PBEsol run on TiCuB in P-3m1, +3% biaxial strain in the (0001) plane, other dimensions held (remark: doubtful: the average over energy may be far from the value at the Fermi level itself, and can even change the other way) finished: density of electronic states g(E) within roughly 0.2 eV on either side of the Fermi level = 0.461 states/eV per atom
HSE06 run on orthorhombic Cr₂NiB₂ in Immm, no. 71 finished: density of electronic states g(E) within roughly 0.2 eV on either side of the Fermi level = 0.304 states/eV per atom
MS2 run on orthorhombic BaAuO₂ in Cmmm, no. 65 finished: density of electronic states g(E) within roughly 0.2 eV on either side of the Fermi level = 0.407 states/eV per atom
r²SCAN+D3(BJ) run on tetragonal MgY₂Cu₂ in P4/mbm, no. 127 finished: density of electronic states g(E) within roughly 0.2 eV on either side of the Fermi level = 0.977 states/eV per atom
r2SCAN run on orthorhombic AgZn₅ in Cmmm, no. 65, +1.2% biaxial strain in the (001) plane finished: density of electronic states g(E) within roughly 0.2 eV on either side of the Fermi level = 0.273 states/eV per atom, average in-plane normal stress (+ tensile, − compressive) = 1.484 GPa
r2SCAN run on tetragonal BaCaTa₂O₆ in P4/mmm, no. 123 finished: density of electronic states g(E) within roughly 0.2 eV on either side of the Fermi level = 0.241 states/eV per atom
r2SCAN run on tetragonal EuPd₂Si₂ in P4/nmm, no. 129 finished: density of electronic states g(E) within roughly 0.2 eV on either side of the Fermi level = 0.983 states/eV per atom, spin polarisation of the electronic states near the Fermi level = 57.02 %, largest local magnetic moment (spin contribution) = 6.754 Bohr magnetons
r²SCAN+D4 run on tetragonal Ba₂InO₄ in I4/mmm, no. 139 finished: density of electronic states g(E) within roughly 0.2 eV on either side of the Fermi level = 0.996 states/eV per atom
r2SCAN run on Sr2PdPtAu2Al4 in Amm2 finished: density of electronic states g(E) within roughly 0.2 eV on either side of the Fermi level = 0.490 states/eV per atom
WC run on hexagonal NbAu₂ in P6/mmm, no. 191 finished: density of electronic states g(E) within roughly 0.2 eV on either side of the Fermi level = 0.333 states/eV per atom, average band velocity magnitude at EF = 5.770 10⁵ m/s
r2SCAN run on tetragonal CaZr₄N₅ in I4/m, no. 87 finished: density of electronic states g(E) within roughly 0.2 eV on either side of the Fermi level = 0.252 states/eV per atom
TPSS run on tetragonal TaRu, -0.5% biaxial strain in the (100) plane finished: density of electronic states g(E) within roughly 0.2 eV on either side of the Fermi level = 0.997 states/eV per atom, average band velocity magnitude at EF = 4.845 10⁵ m/s, E(ε) − E(0) = 1.044 meV/atom, average in-plane normal stress (+ tensile, − compressive) = -1.881 GPa
MS1 run on hexagonal ZrPo in P6₃/mmc, no. 194 finished: density of electronic states g(E) within roughly 0.2 eV on either side of the Fermi level = 0.306 states/eV per atom
r2SCAN run on trigonal TiNb₂Si₂C₅ in P3m1, no. 156 finished: density of electronic states g(E) within roughly 0.2 eV on either side of the Fermi level = 0.363 states/eV per atom
LDA run on trigonal PtCo₄Ni in P3m1, no. 156 finished: density of electronic states g(E) within roughly 0.2 eV on either side of the Fermi level = 0.945 states/eV per atom, spin polarisation of the electronic states near the Fermi level = -63.15 %, largest local magnetic moment (spin contribution) = 1.720 Bohr magnetons
r2SCAN run on orthorhombic Cr₄CoNiB₄ in Pmmm, no. 47, -2% biaxial strain in the (100) plane finished: density of electronic states g(E) within roughly 0.2 eV on either side of the Fermi level = 0.643 states/eV per atom, E(ε) − E(0) = 10.53 meV/atom, average in-plane normal stress (+ tensile, − compressive) = -9.990 GPa
LDA (VWN) run on monoclinic Y₄Pb₅Ge in C2/m, no. 12 finished: density of electronic states g(E) within roughly 0.2 eV on either side of the Fermi level = 0.525 states/eV per atom
PBEsol run on trigonal CaLaCu₂Pb₂ in P3̄m1, no. 164 finished: density of electronic states g(E) within roughly 0.2 eV on either side of the Fermi level = 0.457 states/eV per atom
vdW-DF2 run on monoclinic Ta₃Zr₂Fe₂ in C2/m, no. 12, +1.2% biaxial strain in the (001) plane finished: density of electronic states g(E) within roughly 0.2 eV on either side of the Fermi level = 0.977 states/eV per atom
LDA+SOC run on cubic SrNbS₃ in Pm3̄m, no. 221 finished: density of electronic states g(E) within roughly 0.2 eV on either side of the Fermi level = 0.279 states/eV per atom
LDA run on cubic MnCo₂Pb in Fm3̄m, no. 225 finished: density of electronic states g(E) within roughly 0.2 eV on either side of the Fermi level = 0.410 states/eV per atom, average band velocity magnitude at EF = 4.825 10⁵ m/s, spin polarisation of the electronic states near the Fermi level = 56.01 %, largest local magnetic moment (spin contribution) = 3.226 Bohr magnetons
vdW-DF2 run on orthorhombic RuOCl₂ in Immm, no. 71, at 4 GPa finished: density of electronic states g(E) within roughly 0.2 eV on either side of the Fermi level = 0.276 states/eV per atom, average band velocity magnitude at EF = 6.510 10⁵ m/s
PBEsol run on trigonal MoRu₆Co₃ in P3m1, no. 156, +2% biaxial strain in the (10-10) plane finished: density of electronic states g(E) within roughly 0.2 eV on either side of the Fermi level = 1.038 states/eV per atom, spin polarisation of the electronic states near the Fermi level = -8.90 %, largest local magnetic moment (spin contribution) = 1.516 Bohr magnetons, E(ε) − E(0) = 16.80 meV/atom, average in-plane normal stress (+ tensile, − compressive) = 10.02 GPa
r2SCAN run on tetragonal YbNi₂Ge₂ in I4/mmm, no. 139, +3% uniaxial strain along [001] (remark: doubtful: two programs disagree under PBEsol) finished: density of electronic states g(E) within roughly 0.2 eV on either side of the Fermi level = 0.615 states/eV per atom, E(ε) − E(0) = 4.849 meV/atom